Task: estimate the DFT (r2SCAN) result for NaLuP2S6 (C2).
Answer: high-frequency dielectric constant ε$_∞$ (r2SCAN) 4.71

Task: estimate the r²SCAN+U result for CaNi2O3(O2) (Pmmn).
Answer: ΔE$_f$ -1.35 eV atom⁻¹

Task: estimate the DFT (r2SCAN) result for RaPdSi (radium palladium silicide) (P2$_1$/c, #14).
Answer: shear modulus G 20 GPa and tensile modulus 53 GPa

Q: What does r²SCAN+rVV10 give for In$_2$AlSb$_3$ (indium aluminum antimonide) (Cmc2$_1$, #36)?
A: The incompressibility is 50 GPa.

Q: What does r²SCAN+U give for PtW7O24 (P-1)?
A: The shear modulus G is 51 GPa and the tensile modulus is 114 GPa.

Q: What does DFT (r2SCAN) give for the Lu-Y-Co-Al compound LuY$_9$Co$_8$Al$_6$ (Pm, #6)?
A: The energy relative to competing phases is 74 meV atom⁻¹, the cohesive energy (E$_{coh}$) is 4.45 eV atom⁻¹ and the N(E$_F$) is 0.57 per eV per atom.

Task: estimate the r²SCAN+U result for Fe2(SeO3)2(SeO4) (P-1).
Answer: maximum on-site magnetic moment 3.97 μB, magnetization 0.00 T and energy of the lowest non-ferromagnetic order relative to the ferromagnetic state -24 meV per magnetic atom

Q: What does DFT (r2SCAN) give for the Y-Co-Ru-Ga compound Y$_2$CoRuGa$_2$ (Pmc2$_1$, #26)?
A: The ΔE$_f$ is -0.53 eV atom⁻¹.

Task: estimate the DFT (r2SCAN) result for Zr3Ir (I-42m).
Answer: net magnetization 0.06 Bohr magnetons per atom

Q: What does DFT (PBEsol) give for ZrCuGe (zirconium copper germanide) (I4/mmm, #139)?
A: The net magnetization is 0.00 Bohr magnetons per atom.

Q: What does DFT (r2SCAN) give for the (121) surface plane of orthorhombic inverse perovskite Ca$_3$SiO (Pnma, #62)?
A: The surface energy per unit area is 0.86 J/m^2.

Task: estimate the band alignment (HSE06, as a correction to r²SCAN) result for the (210) surface plane of LaHfTaO$_6$ (lanthanum hafnium tantalum oxide) (Pna2$_1$, #33) (against: SiC) (remark: about 0.6 eV more on a face of like energy).
Answer: HSE06 hole injection barrier from cubic SiC 0.57 eV and minimum band offset relative to cubic SiC at the most stable surface (HSE06) 0.57 eV

Q: What does hybrid DFT (HSE06) give for Si$_6$C$_6$H$_7$ (Cc, #9)?
A: The calculated bandgap energy is 3.58 eV.

Task: estimate the hybrid DFT (HSE06) result for AlCrV$_2$O$_6$ (aluminum chromium vanadium oxide) (R3, #146).
Answer: maximum on-site magnetic moment 2.38 μB, magnetization 0.12 T and energy of the lowest non-ferromagnetic order relative to the ferromagnetic state -32 meV per magnetic atom

Task: estimate the DFT (r2SCAN) result for the Li-Ni-Al compound LiNiAl$_2$ (P4/mmm, #123).
Answer: ΔE$_f$ -0.40 eV atom⁻¹

Q: What does DFT (r2SCAN) give for Ni$_{20}$Ga$_3$B$_6$ (nickel gallium boride) (Fm$\bar{3}$m, #225)?
A: The average volume per atom is 9.7 Å³ per atom.

Q: What does the study of adsorption in HSE06+D4 (starting from r²SCAN+rVV10's structures) give for the (110) surface plane of Li$_3$IrPd$_4$Cd$_4$In$_4$ (Fm$\bar{3}$m, #225)?
A: The HSE06+D4 adsorption energy of carbon is 2.80 eV.

Q: What does DFT (r2SCAN) give for LaBi$_3$TeO$_8$ (Cm, #8)?
A: The ΔE$_f$ is -1.66 eV atom⁻¹.

Q: What does r²SCAN+rVV10 give for TcO$_3$F (P2$_1$/c, #14)?
A: The mass density is 4.21 g/cm^3, the energy relative to competing phases is -10 meV atom⁻¹ and the cohesive energy (E$_{coh}$) is 4.83 eV atom⁻¹.

Task: estimate the DFT (r2SCAN) result for BaTa10Ru8 (P4/mmm).
Answer: calculated bandgap energy 0.00 eV

Task: estimate the r²SCAN, against HSE06's band edges result for H$_\text{i}$ in 4H-GaAs.
Answer: donor CTL below the CB minimum 0.61 eV, deepest defect transition level, from the nearer of the VBM and CBM 0.61 eV, acceptor ionisation energy (E$_A$ − E$_V$) 0.74 eV and defect formation energy of interstitial hydrogen in the +1 charge state for E$_F$ at the top of the valence band 1.49 eV

Q: What does DFT (r2SCAN) give for Li4MgGa2SnO8 (P43212)?
A: The average volume per atom is 9.3 Å³ per atom.

Task: estimate the r²SCAN+U result for the (10-14) surface of NdCuO3 (R-3c).
Answer: surface energy per unit area 1.23 J/m^2

Task: estimate the hybrid DFT (HSE06) result for Sr$_5$O$_2$(AsO$_3$)(AsO$_4$) (P2$_1$, #4).
Answer: ΔE$_f$ -2.39 eV atom⁻¹